DFT results

* YNbSe<sub>4</sub> (C2/c), +2.25% biaxial strain in the (100) plane: HSE06 calculated minimum vertical band gap 0.935 eV
* PdCuSn<sub>6</sub> (P-1): HSE06 ΔH<sub>f</sub> -0.03 eV per atom
* NiTiO3 (R-3), R-3 order with 62% unlike pairs: PBEsol (remark: not the ground state) magnetic moment 0.40 μB per atom
* TiAuAl (P6<sub>3</sub>/mmc), +1.5% biaxial strain in the (10-10) plane: r2SCAN+SOC DOS within ~0.2 eV of E<sub>F</sub> 0.878 states/eV per atom, ΔE vs. the undeformed cell 5.418 meV per atom, half-trace of the in-plane stress tensor (compression negative) 3.523 GPa
* Al2TaC2 (C2/m), Immm order: HSE12s DOS within ~0.4 eV of E<sub>F</sub> 0.310 states/eV per atom
* Co<sub>2</sub>MnGa (P4/mmm), started as P4/mmm (form 1): SevenNet-l3i5 (machine-learned potential) (remark: doubtful: it relaxed to a cell whose proportions differ from the given one's by over 8%) Voigt–Reuss–Hill shear modulus 62.30 GPa, polycrystalline Young's modulus (Hill) 167.5 GPa, c<sub>11</sub> 224.5 GPa, c<sub>12</sub> 193.7 GPa, c<sub>13</sub> 138.6 GPa, c<sub>33</sub> 230.8 GPa
* CaNbVO<sub>6</sub> (P-1), P-1 order with 67% unlike pairs: r2SCAN (remark: doubtful: two programs disagree under PBEsol) 589 nm reflectivity 16.68 %, imaginary part of the refractive index at 193 nm 1.212
* Rh<sub>3</sub>CuAl<sub>4</sub> (Pmmm): vdW-DF-cx DOS within ~0.2 eV of E<sub>F</sub> 0.386 states/eV per atom
* GdAgO<sub>2</sub> (P6<sub>3</sub>/mmc): SevenNet-l3i5+D3(BJ) (machine-learned potential) average volume per atom 17.3 Å³/atom
* SrAuZnAs<sub>2</sub> (I-4m2): PET-MAD-S 1.6 (machine-learned potential) average volume per atom 21.6 Å³/atom
* Ba6Mn2N6O (R-3): MS-PBEl magnetic moment 0.13 μB per atom
* RhAgCu<sub>2</sub> (Pmm2): r2SCAN unit-cell parameter a 2.681 Å, cell parameter along the b axis 8.732 Å, length of lattice vector c 4.640 Å, crystallographic density D<sub>x</sub> 10.33 g/cm3, average nearest-neighbour interatomic distance 2.588 Å